DFT results

Crystal	Symmetry	System	Theory	Remark	Result
adsorbed CH3CH2CH2CH3 on Ir(111)	-	-	rev-vdW-DF2	-	change in zero-point vibrational energy (ZPVE) upon adsorption -0.05 eV; Bader net charge Q_ads 0.03 e; ΔWF on adsorption, 1.03 nm² per adsorbate -0.60 eV; upper end of the adsorbate's harmonic vibrational spectrum 3007 cm-1
gas-phase dissociative electron attachment e⁻ + GaH2(OMe) → GaH(OMe) + H⁻	-	-	B2GP-PLYP-D3(BJ)//ωB97X-D3(BJ)	not checked against measurements	thermodynamic energy threshold E_thr at 0 K 2.79 eV
the reaction CH3O* → HCHO* + H* on Mo(110)	-	-	RPBE//rev-vdW-DF2	not checked against measurements	reaction energy with each species adsorbed separately -0.08 eV
a free-standing (001) film of 6 cation layers cut from θ (C2/m) Al2O3	-	indexed on a 11.8 × 2.9 × 5.6 Å cell, in-plane lattice relaxed, with areas as cut, bare	r²SCAN+rVV10	not checked against measurements; the film left that phase as it relaxed, and what it became depends on the search	ECoN in cation layer 1 from the surface (mean of both sides) 3.9; ECoN in cation layer 2 from the surface (mean of both sides) 4.7; ECoN in cation layer 3 from the surface (mean of both sides) 5.0
the gas-phase dissociative electron attachment e⁻ + CrOF3 → CrOF2 + F⁻	-	-	r²SCAN-D4//ωB97X-D3(BJ)	not checked against measurements	thermodynamic energy threshold E_thr at 0 K 0.81 eV
one Na atom on free-standing pristine monolayer 1H-WS2	-	where it lands	r²SCAN+rVV10	-	Na Bader charge 0.91 e; nearest-neighbor Na–S distance 2.76 Å
isolated Cd atom on suspended single-layer h-BN containing a hexavacancy (one hexagonal ring removed)	-	adatom at its adsorption site, supercell with 66 sheet atoms	HSE06+rVV10 on r²SCAN+rVV10 geometries	-	absolute HOMO level on the vacuum scale, atom side -5.69 eV; lowest unoccupied eigenvalue aligned to the electrostatic vacuum potential on the atom's side -3.73 eV
Si2N2O (disilicon dinitride oxide)	Cmc21	complex of an Al atom occupying a Si lattice site and a N-site vacancy (Al_{Si}–V_{N}), charge -1, spin 1/2, about C1 symmetry, nucleus: Si with 1 O at 1.65 Å and 2 N at 1.74 to 1.76 Å, with the most spin	hybrid DFT (HSE06)	the isotropic part lacks core polarization	A_iso(²⁹Si) -712 MHz; anisotropic ²⁹Si hyperfine constant b (A∥ = a + 2b) -37.2 MHz
Ag2 As2 Ba1	I4/mmm	crystal structure from r2SCAN	PBEsol + Boltzmann transport with a constant mean free path	not checked against measurements	[ρ(B) − ρ(0)]/ρ(0) (orbital, B ⊥ J, mean of three axes, Bλ = 100 T nm) 2.4 %; [ρ(B) − ρ(0)]/ρ(0) (orbital, B ⊥ J, mean of three axes, Bλ = 1000 T nm) 58 %; longitudinal orbital MR (three-axis average, field × mean free path = 100 T nm) 0.81 %; longitudinal orbital MR (three-axis average, field × mean free path = 1000 T nm) 8.6 %
adsorbed H2 on Al-terminated θ-CuAl2(001)	-	-	detailed balance with unit sticking on rev-vdW-DF2	this method missed its lab check on binding energies	log10 k_des(200 °C) in s⁻¹ 11.3; log10 k_des(300 °C) in s⁻¹ 11.2; log10 k_des(400 °C) in s⁻¹ 11.2
orthorhombic Pca2_1 HfO2:La (6.25% of cation sites) with compensating vacancies on 1.56% and additional uncompensated vacancies on 3.12% of the O sites	-	fully relaxed, single Hf30La2O61 SQS	DFT (r2SCAN)	not checked against measurements	cell length a 5.269 Å; lattice constant b 5.046 Å; unit-cell parameter c 5.093 Å
interstitial H2 molecule in amorphous In-Ga-Zn oxide (In:Ga:Zn = 1:1:2)	-	electron chemical potential at the CBM, H2 gas reservoir	DD-PBE0	a learned potential made the glass; not checked against measurements	σ(E_form) over void-adjacent sites (intact H2, q = 0) 0.15 eV